Simulation summary

1. LaMnGa [P4/nmm]: DFT-HSE06 (remark: not the ground state) D(E) averaged from about 0.2 eV below to about 0.2 eV above EF 0.594 states/eV per atom, spin polarization near the Fermi level -0.24 %, largest on-site spin moment 4.439 μ_B
2. Tl2SnSTe2 [P3m1, no. 156]: DFT-r2SCAN D(E) averaged from about 0.2 eV below to about 0.2 eV above EF 0.520 states/eV per atom
3. Zr2InN [R-3m, no. 166]: HSE03 D(E) averaged from about 0.2 eV below to about 0.2 eV above EF 0.397 states/eV per atom, average vF 4.248 10⁵ m/s
4. 1T-ZrTe2 [P-3m1, no. 164], ε_[11-20] = +2%, uniaxial: LDA (VWN) D(E) averaged from about 0.2 eV below to about 0.2 eV above EF 0.312 states/eV per atom, average vF 4.184 10⁵ m/s
5. TaSnSe2 [P-6m2, no. 187]: HISS D(E) averaged from about 0.2 eV below to about 0.2 eV above EF 0.283 states/eV per atom, average vF 6.215 10⁵ m/s, polycrystalline shear modulus in the Voigt-Reuss-Hill approximation 29.15 GPa, VRH Young's modulus 76.63 GPa, elastic constant C11 143.5 GPa, elastic constant C12 39.06 GPa
6. MoVIr2 [P4/mmm]: SCAN D(E) averaged from about 0.2 eV below to about 0.2 eV above EF 0.801 states/eV per atom, average vF 4.836 10⁵ m/s
7. WZnAl2 [I-4m2], +2% biaxial strain in the (001) plane: SOGGA D(E) averaged from about 0.2 eV below to about 0.2 eV above EF 0.143 states/eV per atom, total energy per atom referenced to zero strain 12.51 meV atom⁻¹, mean in-plane stress σ∥ (positive = tensile) 6.843 GPa
8. Fe5W3 [R32, no. 155]: AM05 D(E) averaged from about 0.2 eV below to about 0.2 eV above EF 1.077 states/eV per atom, spin polarization near the Fermi level -16.77 %, largest on-site spin moment 1.609 μ_B